Simulation summary

r2SCAN gives Ta2MoO6 (P42/mnm) a density ρ of 8.63 g cm⁻³ and an atomisation energy per atom of 6.91 eV per atom.
r2SCAN+U gives Ag₄Ni₃O₈ (C2/m, monoclinic) a density ρ of 7.02 g cm⁻³, a decomposition energy (negative if stable) of 151 meV atom⁻¹ and a total density of states (TDOS) at EF of 0.23 per eV per atom.
r2SCAN gives Cs₂CuTaSe₄ (Fddd, orthorhombic) a density ρ of 4.97 g cm⁻³, a decomposition energy (negative if stable) of -17 meV atom⁻¹ and an atomisation energy per atom of 4.10 eV per atom.
r2SCAN+rVV10 gives NaBa2InTe3 (R3m) a density ρ of 4.83 g cm⁻³, a decomposition energy (negative if stable) of 96 meV atom⁻¹ and an atomisation energy per atom of 3.67 eV per atom.
r2SCAN predicts that ZnGaON (Pmc2₁, orthorhombic) has a density ρ of 5.89 g cm⁻³ and an atomisation energy per atom of 4.10 eV per atom.
r2SCAN+rVV10 predicts that Pm₃S₄ (I4̄3d, cubic) (nonmagnetic calculation) has a density ρ of 6.12 g cm⁻³ and a total density of states (TDOS) at EF of 0.644 per eV per atom.
r2SCAN predicts that ScTaO₄ (P2₁/c, monoclinic) has a density ρ of 6.76 g cm⁻³, a decomposition energy (negative if stable) of 27 meV atom⁻¹ and an atomisation energy per atom of 7.35 eV per atom.
PBEsol gives Au₃Cd₂In (P3̄m1, trigonal) a density ρ of 13.82 g cm⁻³, a decomposition energy (negative if stable) of 42 meV atom⁻¹ and a total density of states (TDOS) at EF of 0.26 per eV per atom.
r2SCAN+rVV10 gives Li7PbBi7ZnCl32 (P-4) a density ρ of 4.28 g cm⁻³, a decomposition energy (negative if stable) of 22 meV atom⁻¹ and an atomisation energy per atom of 3.06 eV per atom.
r2SCAN gives Ca₂Pt₉In₂Ga₆ (R3̄m, rhombohedral) a density ρ of 12.50 g cm⁻³, an atomisation energy per atom of 4.83 eV per atom and a total density of states (TDOS) at EF of 0.321 per eV per atom.
vdW-DF-cx predicts that Bi₂MgTe₄ (R3̄m, rhombohedral) has a density ρ of 6.97 g cm⁻³ and a decomposition energy (negative if stable) of 9 meV atom⁻¹.
r2SCAN+rVV10 gives TiNb₂Te₆ (P3̄1m, trigonal) a density ρ of 6.78 g cm⁻³, a decomposition energy (negative if stable) of 33 meV atom⁻¹, an atomisation energy per atom of 4.30 eV per atom and a total density of states (TDOS) at EF of 0.66 per eV per atom.
r2SCAN gives Ni5Ge3 (C2/c) a density ρ of 8.77 g cm⁻³, a decomposition energy (negative if stable) of -3 meV atom⁻¹, an atomisation energy per atom of 4.63 eV per atom and a total density of states (TDOS) at EF of 0.56 per eV per atom.
r2SCAN+U gives T′-La2CuO4 (I4/mmm) a density ρ of 6.67 g cm⁻³ and a decomposition energy (negative if stable) of -20 meV atom⁻¹. Experimentally, La2CuO4 (Cmce) has a density of 7.03 g/cm³ (single crystal, annealed in N2).
r2SCAN predicts that Li₂MgTa₂Nb₂O₈ (P2/m, monoclinic) has a density ρ of 7.73 g cm⁻³, a decomposition energy (negative if stable) of 28 meV atom⁻¹ and an atomisation energy per atom of 6.41 eV per atom.
r2SCAN+rVV10 gives Cs₂LiCoH₆ (P3̄m1, trigonal) a density ρ of 3.75 g cm⁻³, a decomposition energy (negative if stable) of -44 meV atom⁻¹ and an atomisation energy per atom of 2.61 eV per atom.
r2SCAN predicts that Sn₂Ta₂O₇ (P2₁, monoclinic) has a density ρ of 7.70 g cm⁻³, a decomposition energy (negative if stable) of 98 meV atom⁻¹ and an atomisation energy per atom of 6.25 eV per atom. In experiments on Sn2Ta2O7 (sukulaite, Fd-3m), the density is 8.33 g/cm³ (synthetic).
r2SCAN predicts that ScSbS (P21/m) has a density ρ of 4.44 g cm⁻³, an atomisation energy per atom of 4.55 eV per atom and a total density of states (TDOS) at EF of 0.153 per eV per atom.
r2SCAN gives LiMgBeBC₂ (Pmma, orthorhombic) a density ρ of 2.43 g cm⁻³, a decomposition energy (negative if stable) of 213 meV atom⁻¹, an atomisation energy per atom of 4.83 eV per atom and a total density of states (TDOS) at EF of 0.05 per eV per atom.
r2SCAN predicts that Ni3Zn3Ge4 (Im-3m) has a density ρ of 7.55 g cm⁻³, a decomposition energy (negative if stable) of 72 meV atom⁻¹, an atomisation energy per atom of 3.51 eV per atom and a total density of states (TDOS) at EF of 0.27 per eV per atom.
r2SCAN+U gives Al₂TiV₂O₁₀ (P1̄, triclinic) a density ρ of 3.62 g cm⁻³ and a decomposition energy (negative if stable) of 57 meV atom⁻¹.
r2SCAN+rVV10 gives SnGeTeS (R3m, rhombohedral) a density ρ of 5.53 g cm⁻³, a decomposition energy (negative if stable) of 76 meV atom⁻¹ and an atomisation energy per atom of 3.47 eV per atom.
r2SCAN gives Ta₂GeSi₃ (P4mm, tetragonal) a density ρ of 9.64 g cm⁻³, a decomposition energy (negative if stable) of 115 meV atom⁻¹, an atomisation energy per atom of 5.94 eV per atom and a total density of states (TDOS) at EF of 0.26 per eV per atom.
HSE06 predicts that CsZnGaSb₂ (I4̄m2, tetragonal) has a density ρ of 5.31 g cm⁻³ and a decomposition energy (negative if stable) of 36 meV atom⁻¹.
r2SCAN predicts that Hf₂Al₅Si (P4̄m2, tetragonal) has a density ρ of 6.54 g cm⁻³, a decomposition energy (negative if stable) of 11 meV atom⁻¹, an atomisation energy per atom of 4.84 eV per atom and a total density of states (TDOS) at EF of 0.17 per eV per atom.
HSE06 gives ZrZnAs₂ (P3m1, trigonal) a density ρ of 5.81 g cm⁻³ and a decomposition energy (negative if stable) of 129 meV atom⁻¹.
r2SCAN predicts that Li₂Pt₂As (C2/c, monoclinic) has a density ρ of 9.37 g cm⁻³, a decomposition energy (negative if stable) of 54 meV atom⁻¹, an atomisation energy per atom of 4.11 eV per atom and a total density of states (TDOS) at EF of 0.12 per eV per atom.
r2SCAN+rVV10 predicts that KAuH₃ (Cmmm, orthorhombic) has a density ρ of 5.62 g cm⁻³, a decomposition energy (negative if stable) of 48 meV atom⁻¹ and an atomisation energy per atom of 2.53 eV per atom.
r2SCAN gives Co₁₇Al₁₅ (P4/mmm, tetragonal) a density ρ of 6.42 g cm⁻³, a decomposition energy (negative if stable) of 15 meV atom⁻¹, an atomisation energy per atom of 4.68 eV per atom and a total density of states (TDOS) at EF of 0.29 per eV per atom.
r2SCAN+rVV10 gives Pb₁₀Hf₃Sn₇O₃₀ (R3, rhombohedral) a density ρ of 7.93 g cm⁻³, a decomposition energy (negative if stable) of 62 meV atom⁻¹ and an atomisation energy per atom of 5.19 eV per atom.
r2SCAN gives TlBaTiNbO6 (R3m) a density ρ of 7.14 g cm⁻³, a decomposition energy (negative if stable) of 52 meV atom⁻¹ and an atomisation energy per atom of 6.06 eV per atom.
r2SCAN gives Co₃Ge₃Si₄ (Im3̄m, cubic) a density ρ of 6.40 g cm⁻³, a decomposition energy (negative if stable) of 179 meV atom⁻¹, an atomisation energy per atom of 4.58 eV per atom and a total density of states (TDOS) at EF of 0.09 per eV per atom.